DFT results

Formula	Space group	Theory	√⟨u²⟩ per Cartesian component for Cs at 0 K [Å]	√⟨u²⟩ per Cartesian component for Pb at 0 K [Å]	√⟨u²⟩ per Cartesian component for Cl at 0 K [Å]
tetragonal CsPb2Cl5	I4/mcm	r²SCAN+rVV10	0.049	0.043	0.063